Simulation summary

Q: What does rev-vdW-DF2 give for solid Sr(C12H26O6)(hfac)2 (C12H26O6 has SMILES COCCOCCOCCOCCOCCOC) (molecular crystal, SG C2/c, 4 f.u./primitive cell, hypothetical packing modeled on the Ba analog) (remark: this method missed its lab check on differences between like compounds; this functional's sublimation energies depend on the pseudopotentials)?
A: The sublimation energy excluding zero-point and thermal contributions is 150.5 kJ/mol, the approximate solid-to-gas enthalpy change at 298 K (static energy change − 2RT) is 145.5 kJ/mol, the negative of the intermolecular lattice energy is 165.5 kJ/mol and the monomer relaxation energy E(optimized) − E(crystal geometry) is -15.0 kJ/mol.